At the DFT (r2SCAN) level, Ba4SrPa3O12 (Im-3m, no. 229) shows an electronic density of states at the Fermi level N(E_F) of 0.66 per eV per atom.
At the r2SCAN+rVV10 level, simple cubic elemental bismuth (Pm-3m, no. 221) shows an electronic density of states at the Fermi level N(E_F) of 0.52 per eV per atom.
According to DFT (r2SCAN), Sc4AsTeSe2 (P2/m, no. 10) has an electronic density of states at the Fermi level N(E_F) of 0.50 per eV per atom.
At the DFT (r2SCAN) level, La3Rh2PtIn3 (P-62m) shows an electronic density of states at the Fermi level N(E_F) of 0.55 per eV per atom.
According to DFT (r2SCAN), Zr3NiSi2 (Pnma, no. 62) has an electronic density of states at the Fermi level N(E_F) of 0.65 per eV per atom.
At the DFT (r2SCAN) level, BaYPd2Al4 (Amm2, no. 38) shows an electronic density of states at the Fermi level N(E_F) of 0.56 per eV per atom.
According to DFT (r2SCAN), La2PdPt3Zn4 (P-4m2, no. 115) has an electronic density of states at the Fermi level N(E_F) of 0.42 per eV per atom.
At the DFT (r2SCAN) level, Ti3Au2Al3 (Pmmm, no. 47) shows an electronic density of states at the Fermi level N(E_F) of 0.39 per eV per atom.